The (010) surface plane of orthorhombic VPd6Cu5 (Cmmm, no. 65) (17.5 Å thick film) was studied in r2SCAN+SOC, where its theoretical bandgap energy equals 0.00 eV.

Within PBEsol+DMFT, the (100) surface plane of tetragonal TiVAs (P4/nmm, no. 129) (8.9 Å thick film) is found to have a largest long-lived d-shell local moment in the paramagnetic state of 0.711 μB, an instantaneous d-shell moment (maximum over sites) of 2.092 μB and an effective mass enhancement of 1.373.

Within MACE-MPA-0 (machine-learned potential), a neutral vacant Nb site in cubic Li3BaNb4O12 (Im-3, no. 204) (vs. pure elements, 40 atoms/cell) is found to have a formation enthalpy of 10.67 eV.

Within PET-OMat-S (machine-learned potential), the (010) surface of InSb2Se (P-1) (13.9 Å film) is found to have a surface energy σ of 0.02 J m⁻².

Within r2SCAN+SOC, a Ga-for-Au substitution in tetragonal Pd2Au (I4/mmm, no. 139) (sublattice concentration 1/9) is found to have a mean density of states in a window of roughly ±0.4 eV centred on EF of 1.002 states/eV per atom.

A two-dimensional crystal of rhombohedral ZrSHBr (R3m, no. 160) (1 layer thick) was studied in rVV10 (remark: doubtful), where its electron affinity equals 4.76 eV.

A neutral Pb vacancy (site 2 of 2) in Pb3Sn2S5 (Immm) (30-atom cell, from the pure elements) was studied in LDA (remark: doubtful: it includes the strain energy of another functional's geometry), where its formation enthalpy equals 1.75 eV.

Within HSE06, a neutral vacant O site (site 1 of 4) in trigonal TiSi3O8 (P3, no. 143) (vs. pure elements, 36 atoms/cell) is found to have a formation enthalpy of 5.80 eV.

Within r2SCAN, the (100) surface plane of tetragonal LaCuAuGe2 (I-4m2, no. 119) (4.3 Å thick film) is found to have a surface energy σ of 1.17 J m⁻².

Within PBEsol, Mn2FeAl3 (P4/mmm) is found to have a bulk modulus K of 166 GPa.

Within PBEsol, WMoRhCo5 (Amm2) is found to have a volume of 11.6 Å3/atom.

The (11-20) surface plane of trigonal Pb2CdSTe2 (P-3m1, no. 164) (4.3 Å thick film) was studied in PET-MAD-S 1.6 (machine-learned potential), where its surface energy σ equals 0.13 J m⁻².

A Pb-for-Pd substitution (11-fold site) in hexagonal Pd2Ge (with 8.33% lead) was studied in r2SCAN, where its cell parameter a equals 6.707 Å, its c-axis lattice parameter equals 3.674 Å, its mean distance between the dopant and its 11 nearest neighbours equals 2.970 Å and its lattice volume change on a per-atom basis equals 5.973 %.

Within HSE06, the (101) surface plane of tetragonal Nb4Ru5Zn (P4/mmm, no. 123) (12.3 Å thick film) is found to have a work function φ of 3.80 eV.

The (110) surface of Ti2TaIr (P4/mmm) (8.7 Å film) was studied in HSE03, where its theoretical bandgap energy equals 0.00 eV.

Within PBEsol, a neutral vacant Se site in monoclinic Fe2Te3Se (Pm, no. 6) (vs. pure elements, 24 atoms/cell) is found to have a formation enthalpy of 3.38 eV.